First-principles data

ZB gallium arsenide, Zr_Ga defect, charge +1, atom: As with 3 Ga at 2.48 Å and 1 Zr at 2.60 Å, 2.6 Å from the defect by HSE06 ΔSCF on r²SCAN geometries (remark: such values missed their lab check; one k-point can split like atoms by about 0.3 eV) → As 3d binding energy shift with respect to the pristine bulk 0.11 eV
hexagonal indium nitride (P63mc), 30° Shockley partial dislocation on the basal plane, Burgers vector 1/3⟨1-100⟩, line along ⟨11-20⟩, glide plane (0001), core structure: glide set, unreconstructed, dipole array with cores 17 Å apart by r2SCAN meta-GGA (remark: not checked against measurements; the cell has little or no gap, so it may not be converged) → lower end of the bond-angle range at the N core 95 degrees, θ_max at the N core 131 degrees
gas-phase reaction AlMe2Cl(AsH3) → AlMe2Cl + AsH3 by a collision-limit estimate on PBE0-D3(BJ) (remark: not checked against measurements) → log10 k∞ (s⁻¹), upper bound, 200 °C 12.4
low-density a-InGaZnO4 model with ρ = 5.53 g·cm⁻³, O atom (neighbours Ga at 1.80 Å (which has 3 O), Zn at 2.20 Å (5 O), In at 2.22 Å (5 O), In at 2.40 Å (6 O); 2.51 Å from the defect) at an O vacancy (charge +2; the missing O was bonded to 2 In, 1 Ga and 1 Zn; nearest metals Ga at 2.2 Å, In at 2.3 Å, In at 2.6 Å, Zn at 3.7 Å and Zn at 3.7 Å) by LAK with a full core hole on r²SCAN geometries (remark: such values missed their lab check; a learned potential made the glass; includes a lasting rearrangement of the glass) → O K-edge NEXAFS onset shift referenced to the same atom without the defect -1.05 eV, shift in the center of gravity of the O K-edge absorption relative to the same atom without the defect -0.20 eV
hydrogen-covered GaN(000-1), reaction SiH4(g) + H* → SiH3* + H2(g) (exchange with a surface group; the molecule's H atom bonds to the surface group's H atom, and the rest of the molecule stays on the surface) at a surface N atom, 0.75 ML H coverage, 1.05 nm² surface cell by RPBE//r²SCAN+rVV10 (remark: not checked against measurements) → reactant adsorption energy (negative if bound) 0.23 eV, reaction energy with both reactants and products at infinite separation 0.21 eV, reaction energy ΔE, separated reactants → adsorbed products (before desorption) 0.22 eV, energy cost of desorbing the gaseous product from the surface -0.01 eV
bare (111) face of copper, reaction RuO4 → RuO3* + O* at a full inhibitor layer of ethanethiol (bound by EtSH → C2H5S* + ½ H2; 6.1 per nm²), less one molecule per cell,, supercell area 1.48 nm², p_gas = 10 Pa by transition-state theory on r²SCAN+rVV10 (remark: not checked against measurements; from a constrained structure, not a true saddle; with estimated vibrations) → Arrhenius activation energy of the reaction from the adsorbed state at 250 °C 0.59 eV, log10 A (s⁻¹), reaction from the adsorbed state, 250 °C 13.2, decadic logarithm of the rate coefficient in s⁻¹ for reaction out of the adsorbed state at 250 °C 7.5, base-10 logarithm of the reverse rate coefficient in s⁻¹ at 250 °C 12.2, lg(rf / s⁻¹) per site, reverse reaction excluded, T = 250 °C 4.3
Ga-O bond cleavage by HF in aqueous solution in Ga(OH)2(H2O)-OIn(OH)2(H2O) (a cluster model for In, Ga, Zn or Sn oxides such as IGZO or ITO), with 3 extra explicit water molecules and 1 M etchant, route where the new group first attaches to the metal by PBE0-D3(BJ)/SMD//B3LYP-D4 (remark: this method missed its lab check; includes the metal's uptake of water; the metal may hold too few waters; forms with a further bridge, which can be much lower, were left out) → G(reactant complex) − G(separated reactants) at 25 °C -60.9 kJ/mol, G(TS1) − G(separated reactants) for Ga–F formation at 25 °C -27.8 kJ/mol, free energy at 25 °C of the intermediate with the bond unbroken and a new non-aqua ligand on the metal centre, relative to the isolated reactants -51.0 kJ/mol, relative free energy of TS2 at 25 °C (Ga-O cleavage, separated reactants taken as zero) -27.9 kJ/mol, Gibbs free energy of the product complex relative to the separated reactants at 25 °C -42.1 kJ/mol
amorphous In-Ga-Zn oxide (In:Ga:Zn = 2:1:3), In atom (neighbours O at 2.17, 2.18, 2.20, 2.20, 2.20 and 2.26 Å; nearest metal Zn at 3.16 Å; 5.67 Å from the defect) at an O vacancy holding one H (charge 0; as H on metal; the missing O was bonded to 2 In and 1 Zn; nearest metals Zn at 1.8 Å, In at 2.1 Å, In at 2.3 Å, In at 3.4 Å and Zn at 3.4 Å) by r2SCAN meta-GGA (remark: a learned potential made the glass; it may ionize in a larger cell; this form is never the stable one in HSE06) → l = 0 component of the spin population in the atom's PAW augmentation sphere 0.003 electrons, atomic p spin population (PAW sphere) 0.002 electrons, nd↑ − nd↓ in the atom's PAW sphere 0.001 electrons
gaseous SnHEt3⁻, doublet, anion of: triethylhydridotin by ωB97X-D3(BJ) (remark: the ion is at best metastable) → lowest Hirshfeld spin population on one ethyl ligand 0.02, highest Hirshfeld spin population on one ethyl ligand 0.27
gaseous BMe2(NH3), name: amminedimethylboron by PBE0-D3(BJ)//ωB97X-D3(BJ) (remark: not checked against measurements; the ion is at best metastable) → vertical detachment energy of the anion (weakly bound fragments) 0.48 eV
H interstitial at the Σ3 (112)[1-10] symmetric tilt grain boundary in CsCl-type IrAl, 1 solute atom per 0.88 nm² by RPBE (remark: not checked against measurements) → Rice-Wang change in work of separation per solute atom, solute left in its as-cleaved position (negative if embrittling) -1.16 eV
hexagonal pentatitanium trisilicide (P63/mcm), Ru_Si defect, chemical potentials bounded by the elemental phases or spontaneous vacancy formation, competing compounds not considered by PBEsol on r²SCAN geometries (remark: not checked against measurements) → heat of solution of bulk ruthenium at the Ti-rich limit -0.26 eV, heat of solution of bulk ruthenium at the Si-rich limit 1.97 eV
gaseous NiF3, name: nickel trifluoride by B2GP-PLYP-D3(BJ)//ωB97X-D3(BJ) (remark: not checked against measurements; an electronic state is unsure) → EA_v 4.60 eV, adiabatic electron affinity Eea 5.07 eV
tetragonal dihafnium silicide (I4/mcm), Hf_i defect, most stable open-site configuration found, dumbbells excluded by r²SCAN + dilute-defect thermodynamics with r²SCAN vibrations (remark: not checked against measurements) → base-10 logarithm of the equilibrium number of defects per lattice site at 400 °C in the stoichiometric compound -53.7, log₁₀ of the thermal-equilibrium defect concentration per lattice site at 400 °C for an 0.2 at.% Hf excess -45.7, log₁₀ of the thermal-equilibrium defect concentration per lattice site at 400 °C for an 0.2 at.% Si excess -59.3
one excess In atom in hydrogenated a-SiCN at 39 at.% H, charge q = +1, average of all cells by r2SCAN meta-GGA (remark: the glass is a bond-switching model) → Bader charge on the indium (In) atom at the migration transition state 0.81 e, M_tot at the migration TS 0 Bohr magnetons, distance from In to its nearest atom at the transition state of migration 2.29 angstrom, E_strain of the glass (transition state of migration) 0.29 eV
amorphous indium zinc oxide with an atomic In:Zn ratio of 1:5, Zn atom (bonded to 5 O; 2.63 Å from the defect) at interstitial H (charge -1; as H on metal; nearest metals Zn at 1.6 Å, Zn at 1.7 Å, Zn at 2.4 Å, Zn at 2.6 Å and Zn at 3.1 Å) by r2SCAN meta-GGA (remark: not checked against measurements; a learned potential made the glass; usually not the lowest form at this charge; without the cell's charged background, about 0.2 eV higher per unit of positive charge; with the core hole its sign may differ) → ΔEB(Zn 1s, initial state) with respect to the pristine-film Zn average 0.18 eV, Zn 1s binding energy shift in the initial-state approximation, relative to the same atom without the defect 0.12 eV
amorphous Al2O3, reaction Al-O + HF → Al-F + H-O of one molecule with one Al-O bond, at one 1.85 Å bond picked for a low transition state, with the attacked Al bonded to 5 O, and the leaving O to 3 Al at angles of 92° and 145° to the bond by PBE0-D3(BJ) on r²SCAN+rVV10 geometries (remark: a learned potential made the glass; the attacked bond doesn't fully break) → theoretical Eg(Γ) at the transition state 6.44 eV, theoretical product-state energy gap of the cell at the Gamma point 6.39 eV
H3PO4-assisted hydrolysis of the Si–N bond in the silicon nitride cluster model SiH(OH)2-NHSiH3 in aqueous solution, plus 3 explicit H2O, etchant conc. 1 M, proceeding associatively by ωB97M-V/SMD//B3LYP-D4 (remark: this method missed its lab check) → electronic energy of the post-reaction complex with respect to the separated reactants -99.3 kJ/mol
H2S adsorbed on diamond(100)-(2×1), with one H on each dimer atom, coverage 0.99 per nm², intact by HSE06-D3//r²SCAN+rVV10 (remark: not checked against measurements) → adsorption energy, defined as E(adsorbate/surface) − E(surface) − E(free adsorbate) -0.18 eV
a-InGaZnO (In:Ga:Zn = 5:1:3), In atom (bonded to 6 O at 2.13 to 2.27 Å) (the lower in coupling of 2 such), defect-free quenched configuration #2 by HSE06 on r²SCAN geometries (remark: such values missed their lab check, which had only other elements; a learned potential made the glass) → ¹¹⁵In NMR quadrupolar coupling parameter C_Q -162 MHz
gaseous MoCl2Br2, name: dibromodichloromolybdenum by ωB97M-V//ωB97X-D3(BJ) (remark: the singlet is spin-contaminated, so the true gap is probably about twice this) → singlet–triplet electronic energy gap (ES − ET) 0.32 eV
N on O's site in amorphous In-Ga-Zn oxide (In:Ga:Zn = 3:1:2), at an O site originally bonded to Zn at 1.93 Å, Zn at 1.94 Å, In at 2.05 Å, Fermi level at the conduction band minimum, against ½N2 and ½O2 by r2SCAN meta-GGA (remark: a learned potential made the glass; not checked against measurements, and a related check on crystals missed; a single hole may be bound too weakly; one site in one model) → energy of formation for charge state 0 4.53 eV
gas-phase dissociation NbF4(NHMe) → NbF3(NHMe) + F by r²SCAN-D4//ωB97X-D3(BJ) (remark: not checked against measurements) → bond dissociation energy D_0 5.58 eV
restructured bare (010) surface of β-Ga2O3 following adsorption of 0.7 molecules of HCl per square nanometer, A = 1.37 nm² per surface cell by r²SCAN+rVV10 (remark: a rebuilt layer, which a real surface needn't reach) → E_vac(modified) − E_vac(unmodified), each relative to the potential deep in the slab -0.21 eV
bare (110) face of molybdenum, reaction Mo(PhEt)2 → Mo(PhEt)* + PhEt* (Mo(PhEt)2 = bis(ethylbenzene)molybdenum), slab cell with a surface area of 1.12 nm² by optB88-vdW//r²SCAN+rVV10 (remark: r2SCAN+rVV10 missed its lab check on barriers; a higher saddle may lie on the way; crowded by its periodic images; the adsorbed molecule has a nearly broken bond; the saddle may be that of another motion) → Ea from the adsorbed state 0.30 eV
clean monoclinic ZrO2(-111), ordered monolayer of the carboxylic acid C13H26O2 (R-COOH → RCOO* + H*, R = dodecyl, H* on a surface anion), 2.25 molecules/nm², 1 per cell by rev-vdW-DF2 (remark: this kind of calculation missed its lab check; such changes were mostly too negative) → surface-dipole contribution to the work function change on coating (vacuum-level step, no band bending) -0.71 eV
abstraction reaction HfCl4 + CH3 → HfCl3 + CH3Cl in the gas phase by transition-state theory with Eckart tunneling on ωB97M-V//ωB97X-D3(BJ) (remark: not checked against measurements; strong spin-orbit coupling is left out) → log10 of the reaction efficiency k/k_coll at 100 °C in the high-pressure limit -20.5, log10 of the reaction efficiency k/k_coll at 200 °C in the high-pressure limit -16.8, log10 of the reaction efficiency k/k_coll at 300 °C in the high-pressure limit -14.5, log10 of the reaction efficiency k/k_coll at 400 °C in the high-pressure limit -12.8
CH2N* → HCN* + H* on Hf/N-terminated HfN(100) by harmonic transition-state theory on rev-vdW-DF2 (remark: this method missed its lab check on barriers; the program warned about an electronic state) → log10 k_fwd (s⁻¹) at 200 °C 6.4, log10 k_fwd (s⁻¹) at 300 °C 7.3, log10 k_fwd (s⁻¹) at 400 °C 7.9, log10 of the reverse reaction rate per site in s⁻¹ at unit coverages and 300 °C 6.6
reaction AlHFCl(g) + e⁻ → AlHF⁻(g) + Cl(g) by B2GP-PLYP-D3(BJ)//ωB97X-D3(BJ) (remark: not checked against measurements) → 0 K thermochemical threshold energy 3.84 eV
cuprite cuprous oxide, P_Cu defect, chemical potentials referenced to the elemental phases by HSE06 hybrid DFT (remark: not checked against measurements) → formation energy ΔEf with the Fermi level at the center of the bandgap 1.68 eV, thermodynamically stable charge state at EF = E_VBM + Eg/2 1 e, E_form at the VBM (q = +1) 0.66 eV, E_form at the VBM (q = -1) 2.75 eV, E_form at the VBM (q = -2) 4.25 eV
amorphous HfSiO4, reaction Hf-O + H2O → Hf-OH + H-O of one molecule with one Hf-O bond, at one 2.24 Å bond picked as typical, with the attacked Hf bonded to 6 O, and the leaving O to 1 Si and 2 Hf at angles of 104° and 127° to the bond by r²SCAN+rVV10 (remark: this method missed its lab check on reaction energies; a learned potential made the glass; other bonds change too; the search is unsure in glasses with a metal; the attacked bond doesn't fully break) → change in Gibbs free energy on reaction at 1 bar per gaseous species and 25 °C 0.27 eV, change in Gibbs free energy on reaction at 1 bar per gaseous species and 400 °C 0.91 eV, change in Gibbs free energy on reaction at 1 bar per gaseous species and 900 °C 1.71 eV
elementary step AlH2(CH2CHCH2)* → AlH2* + CH2CHCH2* on NiAl(110) with mixed Al/Ni termination by RPBE//rev-vdW-DF2 → Ea from the adsorbed reactant 0.96 eV, apparent activation energy relative to the gas-phase reactant -0.34 eV